V_Ga near the interface of SiO2 with the (1-100) face of GaN (d = 6.3 Å from interface 1 into GaN, NN: 4 N) was studied in HSE (remark: one site in one model), where its net spin moment (charge state -3) equals 0.00 μB and its shortest distance across the vacancy, N-N (charge state -3) equals 3.46 Å.
Within HSE06+D3(BJ), O at an interstitial site near the interface between the WS2 monolayer and its amorphous HfO2 overlayer (0.1 Å into the monolayer WS2 from interface 1, bonded to 1 S at charge 0, bonded to 1 H + 1 Hf at charge -2) (remark: one site in one model) is found to have a net spin moment (charge state 0) of 0.00 μB, a length of the O atom's shortest bond, to S (charge state 0) of 1.498 Å and an intrinsic atomic orbital (IAO) charge of the O atom (charge state 0) of -0.89 e.
Within HSE, tungsten substituted on the Hf sublattice and paired with a neighbouring S vacancy in free-standing 1T-HfS2 monolayer (remark: such sites, shapes and spins missed their lab check) is found to have a net spin moment (charge 0) of 2 μB, a distance from the W atom to its nearest neighbour, S (charge 0) of 2.35 Å, a Bader charge of the W atom (charge 0) of 1.30 e, a net spin moment (charge -1) of 1 μB, a distance from the W atom to its nearest neighbour, S (charge -1) of 2.37 Å and a Bader charge of the W atom (charge -1) of 1.11 e.
Within HSE, In on Hf's site near the interface of amorphous HfO2 on amorphous InGaZnO4 (1.5 Å into the amorphous HfO2 from interface 1, at a site bonded to 6 O) (remark: one site in one model) is found to have a net spin moment (charge state -1) of 0.00 μB, a length of the In atom's shortest bond, to O (charge state -1) of 2.075 Å and an intrinsic atomic orbital (IAO) charge of the In atom (charge state -1) of 1.18 e.
Within HSE, V_Si near the SiO2/4H-SiC(1-100) interface (in 4H-SiC, d = 5.6 Å from interface 2, site CN = 4 (C)) (remark: one site in one model) is found to have a net spin moment (charge state -4) of 0.00 μB and a shortest distance across the vacancy, C-C (charge state -4) of 3.32 Å.
Within HSE, a Si vacancy near the interface of Si3N4 on Si(001) (3.8 Å into the Si from interface 1, at a site bonded to 4 Si) (remark: one site in one model) is found to have a net spin moment (charge state +2) of 0.00 μB and a shortest distance across the vacancy, Si-Si (charge state +2) of 2.45 Å.
an O vacancy with added F near the interface of amorphous Al2O3 on bixbyite In2O3(001) (0.0 Å into the amorphous Al2O3 from interface 2) was studied in HSE (remark: one site in one model), where its net spin moment (charge state +1) equals 0.00 μB, its length of the F atom's shortest bond, to Al (charge state +1) equals 1.856 Å and its intrinsic atomic orbital (IAO) charge of the F atom (charge state +1) equals -0.48 e.
Within HSE, an O vacancy with added Cl near the interface of Al2O3 on In0.5Ga0.5As(001) terminated by As (1.0 Å into amorphous Al2O3 from interface 1, the upper As-terminated In0.5Ga0.5As(001) face against Al2O3) (remark: one site in one model) is found to have a net spin moment (charge state 0) of 1 μB, a length of the Cl atom's shortest bond, to Al (charge state 0) of 2.199 Å, an intrinsic atomic orbital (IAO) charge of the Cl atom (charge state 0) of -0.17 e and a largest Hirshfeld spin of one atom, on Al (charge state 0) of 0.30 μB.
a near-interface Ge vacancy in SiO2/Si0.5Ge0.5(001) (Si0.5Ge0.5 pseudomorphic to Si) (2.0 angstroms inside the Si0.5Ge0.5 from interface 2, at a site with 1 Ge and 3 Si bonds) was studied in HSE (remark: one site in one model; the defect moves or rebonds away from this site), where its net spin moment (charge state +2) equals 0.00 μB and its shortest distance across the vacancy, Si-Ge (charge state +2) equals 2.35 Å.
Within HSE, a Ga dangling bond (backed by three N) with added S near the interface of Si3N4 on the polar faces of GaN (0.6 Å into the GaN from interface 1, the Ga face, (0001), of GaN against Si3N4) (remark: one site in one model; the passivant also bonds to other atoms; its rebonding leaves an atom further out short of a bond) is found to have a net spin moment (charge state +2) of 1 μB, a length of the S atom's shortest bond, to N (charge state +2) of 1.648 Å, an intrinsic atomic orbital (IAO) charge of the S atom (charge state +2) of 0.38 e and a largest Hirshfeld spin of one atom, on N (charge state +2) of 0.41 μB.
substitutional carbon (C_O) with additional hydrogen near the a-Al2O3/a-In3GaZn2O8 heterointerface (0.3 Å into the a-Al2O3 from interface 1) was studied in HSE (remark: one site in one model; its depth differs with its charge), where its net spin moment (charge state +3) equals 0.00 μB.
Within HSE, N on O's site near the interface of Al2SiO5 on GaN(0001) (0.8 Å into the amorphous Al2SiO5 from interface 1, the Ga face, (0001), of GaN against Al2SiO5, at a site bonded to 2 Al + 1 Ga) (remark: one site in one model) is found to have a net spin moment (charge state +2) of 1 μB, a length of the N atom's shortest bond, to O (charge state +2) of 1.385 Å, an intrinsic atomic orbital (IAO) charge of the N atom (charge state +2) of -0.30 e and a largest Hirshfeld spin of one atom, on N (charge state +2) of 0.64 μB.
Within HSE, La on Hf's site near the interface of monoclinic HfO2(001) on amorphous SiO2 (0.9 Å into monoclinic HfO2 from interface 2, site bonded to 7 O) (remark: one site in one model) is found to have a net spin moment (charge state +1) of 0.00 μB, a length of the La atom's shortest bond, to O (charge state +1) of 2.172 Å and an intrinsic atomic orbital (IAO) charge of the La atom (charge state +1) of 1.18 e.
Within HSE, V_Si near the SiO2/Si0.75Ge0.25(110) interface (Si0.75Ge0.25 pseudomorphic to Si) (0.8 angstroms inside the Si0.75Ge0.25 from interface 1, at a site with 1 O and 3 Si bonds) (remark: one site in one model) is found to have a net spin moment (charge state +1) of 1 μB, a shortest distance across the vacancy, O-Si (charge state +1) of 1.63 Å and a largest Hirshfeld spin of one atom, on Si (charge state +1) of 0.55 μB.
interstitial-type O defect near the interface of an orthorhombic Hf0.5Zr0.5O2(100) layer on non-crystalline SiO2 (1.0 Å from interface 2 in a-SiO2, bonded to 1 O for q = +2 and to 1 Hf + 1 Si for q = -2) was studied in HSE (remark: one site in one model), where its net spin moment (charge state +1) equals 1 μB, its length of the O atom's shortest bond, to O (charge state +1) equals 1.286 Å, its intrinsic atomic orbital (IAO) charge of the O atom (charge state +1) equals -0.21 e and its largest Hirshfeld spin of one atom, on O (charge state +1) equals 0.51 μB.
Within HSE, a Si vacancy near the interface of nitrided SiO2 on Si(110) (2.7 Å into the Si from interface 1, at a site bonded to 4 Si) (remark: one site in one model) is found to have a net spin moment (charge state -1) of 1 μB, a shortest distance across the vacancy, Si-Si (charge state -1) of 2.60 Å and a largest Hirshfeld spin of one atom, on Si (charge state -1) of 0.22 μB.
H at an interstitial site near the interface between the MoS2 monolayer and its amorphous SiO2 overlayer (at a depth of 0.4 Å inside the single-layer MoS2 measured from interface 2, with 1 O bond(s) in the +1 charge state and 1 S bond(s) in the -1 charge state) was studied in HSE06+D3(BJ) (remark: one site in one model; its depth differs with its charge), where its net spin moment (charge state +1) equals 0.00 μB, its length of the H atom's shortest bond, to O (charge state +1) equals 0.995 Å and its intrinsic atomic orbital (IAO) charge of the H atom (charge state +1) equals 0.43 e.
Within HSE, the C interstitial near the Al2O3/4H-SiC(0001) interface (0.6 Å from interface 2 on the amorphous Al2O3 side, C face (000-1) of 4H-SiC, q = +2: 1 C + 1 O bonds, q = -4: 1 Al + 1 C + 1 O bonds) (remark: one site in one model) is found to have a net spin moment (charge state +2) of 0.00 μB, a length of the C atom's shortest bond, to O (charge state +2) of 1.154 Å and an intrinsic atomic orbital (IAO) charge of the C atom (charge state +2) of 0.52 e.
In_P near the Al2O3/InP(001) interface with In termination of the InP (4.7 Å into the InP from interface 2, the lower cation-terminated (001) face of InP against Al2O3, at a site bonded to 4 In) was studied in HSE (remark: one site in one model), where its net spin moment (charge state 0) equals 0.00 μB, its length of the In atom's shortest bond, to In (charge state 0) equals 2.685 Å and its intrinsic atomic orbital (IAO) charge of the In atom (charge state 0) equals -0.15 e.
a Ga vacancy near the interface of Si3N4 on the polar faces of Al0.25Ga0.75N (depth 3.2 Å into Al0.25Ga0.75N from interface 1 (metal-face Al0.25Ga0.75N(0001)/Si3N4 interface), bonded to 4 N) was studied in HSE (remark: one site in one model; the defect moves or rebonds away from this site), where its net spin moment (charge state +3) equals 0.00 μB and its shortest distance across the vacancy, N-N (charge state +3) equals 1.25 Å.
a single N atom on a freestanding 1H-WS2 monolayer with one S vacancy in the top surface (binding site reached on arrival from beneath) was studied in RPBE-D3(0) on r2SCAN+rVV10 geometries, where its net spin moment equals 1 μB.
Within HSE, interstitial oxygen close to the interface of a HfO2/SiO2 bilayer on (001)-oriented Si0.75Ge0.25 biaxially strained to the Si lattice constant (6.6 Å into the Si0.75Ge0.25 from interface 4, the lower (001) face of Si0.75Ge0.25 against SiO2, bonded to 2 Si at charge 0) (remark: one site in one model) is found to have a net spin moment (charge state 0) of 0.00 μB, a length of the O atom's shortest bond, to Si (charge state 0) of 1.615 Å and an intrinsic atomic orbital (IAO) charge of the O atom (charge state 0) of -0.92 e.
substitutional titanium (Ti_Al) with additional hydrogen near the a-Al2O3/a-InGaZnO4 heterointerface (1.3 Å into the a-Al2O3 from interface 1) was studied in HSE (remark: one site in one model), where its net spin moment (charge state 0) equals 0.00 μB.
Within HSE, gallium interstitial close to the amorphous Al2O3/amorphous InGa3Zn2O8 interface (6.8 Å into the amorphous InGa3Zn2O8 from interface 1, bonded to 4 O at charge +3, bonded to 1 In + 3 O at charge +1) (remark: one site in one model) is found to have a net spin moment (charge state +2) of 1 μB, a length of the Ga atom's shortest bond, to O (charge state +2) of 1.784 Å, an intrinsic atomic orbital (IAO) charge of the Ga atom (charge state +2) of 0.83 e and a largest Hirshfeld spin of one atom, on Ga (charge state +2) of 0.25 μB.
an O vacancy with 2 N in place of 2 O beside it near the interface of HfO2 on Si(001) (a-HfO2 region, 0.3 Å from interface 1 (top face of Si(001) facing HfO2)) was studied in HSE (remark: one site in one model; its rebonding leaves an atom further out short of a bond), where its net spin moment (charge state -2) equals 0.00 μB.
Within RPBE-D3(0) on r2SCAN+rVV10 geometries, one H atom on free-standing monolayer h-BN, single B vacancy with 3 rim atoms replaced by O (at the transition state for permeation) is found to have a net spin moment of 1 μB.
Within HSE, Zn_Se in free-standing monolayer 2H-WSe2 (remark: such sites, shapes and spins missed their lab check) is found to have a net spin moment (charge -1) of 1 μB, a distance from the Zn atom to its nearest neighbour, W (charge -1) of 2.56 Å, a Bader charge of the Zn atom (charge -1) of 0.24 e, a net spin moment (charge -2) of 0.0 μB, a distance from the Zn atom to its nearest neighbour, W (charge -2) of 2.55 Å and a Bader charge of the Zn atom (charge -2) of 0.19 e.
Within HSE, an adatom of Ga on free-standing monolayer 2H-MoS2 (remark: such sites, shapes and spins missed their lab check) is found to have a net spin moment (charge +1) of 0.0 μB, a distance from the Ga atom to its nearest neighbour, S (charge +1) of 2.76 Å, a height of the Ga atom above the sheet's outer atomic plane (charge +1) of 2.05 Å, a Bader charge of the Ga atom (charge +1) of 0.76 e, a net spin moment (charge 0) of 1 μB and a distance from the Ga atom to its nearest neighbour, S (charge 0) of 2.70 Å.
Ga on Si's site near the interface of amorphous SiO2 on amorphous InGaZnO4 (model 2) (1.6 Å into the amorphous SiO2 from interface 1, at a site bonded to 4 O) was studied in HSE (remark: one site in one model), where its net spin moment (charge state -1) equals 0.00 μB, its length of the Ga atom's shortest bond, to O (charge state -1) equals 1.783 Å and its intrinsic atomic orbital (IAO) charge of the Ga atom (charge state -1) equals 1.22 e.
V_O near the Al2O3/GaAs(001) interface (Ga-terminated GaAs) (0.1 Å into the amorphous Al2O3 from interface 2, the lower cation-terminated (001) face of GaAs against Al2O3, at a site bonded to 1 Al + 2 Ga) was studied in HSE (remark: one site in one model), where its net spin moment (charge state +1) equals 1 μB, its shortest distance across the vacancy, Al-Ga (charge state +1) equals 3.17 Å and its largest Hirshfeld spin of one atom, on Ga (charge state +1) equals 0.27 μB.
an interstitial Sb atom in hydrogenated amorphous silicon containing 10 at.% hydrogen (q = -1, ensemble mean over amorphous models, lowest-energy site in each) was studied in r²SCAN (remark: a learned potential made the glass), where its net spin moment equals 0.0 μB.
oxygen vacancy with 2 incorporated hydrogen atoms near the interface of amorphous La2O3 on amorphous HfO2 (0.5 Å into the a-HfO2 from interface 1) was studied in HSE (remark: one site in one model), where its net spin moment (charge state -2) equals 0.00 μB.